| crystal | space group | system | functional | remark | result |
|---|---|---|---|---|---|
| Sn₅Sr(010) surface | Immm, #71 | d_slab = 6.9 Å | LDA | doubtful: it includes the strain energy of another functional's geometry | surface energy γ 0.79 J m-2 |
| SnTaSe₄ | C2/m, #12 | 2D sheet, layer count 1 | r2SCAN+D3(BJ) | - | cleavage energy Ecl 0.36 J m-2 |